Computed values

r2SCAN+rVV10 run on TeO in P1 finished: E_f = -0.81 eV atom⁻¹
r²SCAN run on Zr3Ti3MnSb2 in P-62m finished: E_f = -0.53 eV atom⁻¹
r2SCANh run on Cs9In5Si7O26 in P1 finished: E_f = -2.39 eV atom⁻¹
r2SCAN+rVV10 run on Sn2IrO6 in Pmn21 finished: E_f = -1.60 eV atom⁻¹
r2SCAN+rVV10 run on Y2TaS5 in Pnma finished: E_f = -1.89 eV atom⁻¹
rev-vdW-DF2 run on Pd3Al2S6 in Im-3m finished: E_f = -0.66 eV atom⁻¹
r2SCAN+rVV10 run on Hf3S5 in C2/m finished: E_f = -1.79 eV atom⁻¹
r²SCAN run on VPt2Al3 in P212121 finished: E_f = -0.78 eV atom⁻¹
r²SCAN run on HfTcSb in I4/mmm finished: E_f = -0.48 eV atom⁻¹
r2SCAN+rVV10 run on BiSe2 in C2/m finished: E_f = -0.33 eV atom⁻¹
r2SCAN+rVV10 run on Y2NiSnSe6 in C2/m finished: E_f = -1.18 eV atom⁻¹
r2SCAN+rVV10 run on SrAg2F4 in P4/nmm finished: E_f = -2.47 eV atom⁻¹
r2SCAN+rVV10 run on ScMnInBi3 in P3m1 finished: E_f = -0.29 eV atom⁻¹
r2SCAN+rVV10 run on BiMg2Se3F in P21/c finished: E_f = -1.55 eV atom⁻¹
r²SCAN run on MgB2O4 in Fdd2 finished: E_f = -2.53 eV atom⁻¹
r2SCAN+rVV10 run on Tl9BiTe6 in I4/m finished: E_f = -0.36 eV atom⁻¹